1. T-phase (P42/nmc) Hf0.5Zr0.5O2 (112) film with 8 layers of metal ions and vacuum on both sides, top and bottom each with 3 replacement(s) of one O by 2 F per 37 Å² cell, alternating atomic layers of Hf and Zr, (hkl) in the 3.6 × 3.6 × 5.2 Å setting: PBEsol on r²SCAN+rVV10 geometries (remark: not checked against measurements; the film left that phase as it relaxed, and what it became depends on the search) surface excess energy per unit area, averaged over the top and bottom surfaces and referenced to the crystal and free HF and H2O at 0 K -1.086 J m-2, ΔE vs. bulk m-phase (P21/c) and free HF and H2O at 0 K -204.1 meV per cation, magnitude of the vacuum-level offset between the two faces 0.01 eV
2. substrate-free ZrO2 film with a thickness of 4 cation layers, cut parallel to the (101) plane of the polar Pca21 crystal, uncapped clean surfaces, c-axis polar: HSE06 on r²SCAN+rVV10 geometries (remark: not checked against measurements; includes the effect of the field from its faces' net charge) slab energy in excess of the bulk crystal divided by the total area of both surfaces 1.618 J m-2, relative energy ΔE referenced to monoclinic P21/c bulk 998.7 meV per cation
3. T-phase (P42/nmc) HfO2 (110) film with 6 layers of metal ions and vacuum on both sides, indexing cell 3.6 Å × 3.6 Å × 5.2 Å, HCl uptake of 1 per 26 Å² per side: PBEsol on r²SCAN+rVV10 geometries (remark: not checked against measurements; the film left that phase as it relaxed, and what it became depends on the search) surface excess energy per unit area relative to the parent crystal and gaseous HCl at 0 K, averaged over both sides 0.126 J m-2, formation energy relative to monoclinic P21/c bulk and gas-phase HCl at 0 K 168.8 meV per cation